Computed values

| formula | space group | system | functional | formation energy [eV/atom] |
|---|---|---|---|---|
| cubic Nb-V-Mn compound NbVMn4 | #216 | - | DFT-r2SCAN | 0.05 |
| rhombohedral lithium manganese aluminum oxide (Li3MnAl3O7) | #166 | - | r²SCAN+U | -2.84 |
| monoclinic Nb12O29 | - | - | DFT-r2SCAN | -2.88 |
| Al4O5 | P21/c | no spin | DFT-r2SCAN | -3.01 |
| Ni2Ga2O5 | C2/m | - | r²SCAN+U | -1.77 |
| Au3IrOF4 | P-1 | - | DFT-r2SCAN | -0.96 |
| WMn2B2 | Amm2 | - | DFT-r2SCAN | -0.33 |
| monoclinic TbInSiO5 | #14 | - | r²SCAN+rVV10 | -3.03 |
| trigonal Mg-Pd-Bi compound MgPdBi2 | #156 | - | r²SCAN+rVV10 | -0.33 |
| trigonal RuSiO6 | #147 | - | r²SCAN+rVV10 | -1.54 |
| orthorhombic copper zinc tin oxide (Cu2ZnSnO4) | #63 | - | r²SCAN+rVV10 | -1.26 |
| Ag4Hg3Sn2Se9 | P1 | - | r²SCAN+rVV10 | -0.25 |
| tetragonal platinum iridium oxide (PtIr2O6) | #136 | - | DFT-r2SCAN | -0.82 |
| orthorhombic CoMoTeO6 | #18 | - | r²SCAN+U+rVV10 | -1.55 |
| rhombohedral copper iron scandium oxide (Cu2FeSc3O7) | #160 | - | DFT-HSE06 | -2.60 |
| orthorhombic zinc nickel zirconium oxide (ZnNi2ZrO5) | #51 | - | r²SCAN+U | -2.14 |
| monoclinic NbAsO3 | #4 | - | r²SCAN+rVV10 | -2.15 |
| orthorhombic Co-Ga-Al compound CoGa2Al | #63 | - | DFT-r2SCAN | -0.18 |
| monoclinic lithium copper oxide (LiCuO2) | #12 | - | r²SCAN+U+rVV10 | -1.24 |
| orthorhombic Fr-Sr-Ca-Bi compound Fr2SrCaBi2 | #26 | - | r²SCAN+rVV10 | -0.84 |
| monoclinic yttrium silicide (YSi5) | #6 | - | DFT-r2SCAN | -0.27 |
| NbWS4 | Pm | - | r²SCAN+rVV10 | -1.06 |
| triclinic copper tungsten oxide (CuW2O6) | #2 | - | DFT-r2SCAN | -1.98 |
| trigonal gallium hafnium nitride (GaHfN2) | #156 | - | DFT-r2SCAN | -1.17 |
| orthorhombic copper gold vanadium oxide (CuAuVO5) | #67 | - | r²SCAN+U | -1.24 |
| cubic BaSnF6 (barium hexafluorostannate) | #216 | - | DFT-r2SCAN | -3.24 |
| monoclinic strontium gold sulfide (SrAu4S3) | #12 | - | DFT-r2SCAN | -0.67 |
| SrMgFe2 | P4/nmm | - | DFT-r2SCAN | 0.02 |
| monoclinic CuNiCoSnS4 | #8 | - | r²SCAN+rVV10 | -0.41 |
| orthorhombic CdMnGeO4 | #74 | - | r²SCAN+U+rVV10 | -1.80 |
| tetragonal indium zirconium nitride (InZrN) | #129 | - | DFT-r2SCAN | -1.12 |
| triclinic manganese chromium vanadium telluride (MnCr2VTe4) | #2 | - | DFT-r2SCAN | -0.45 |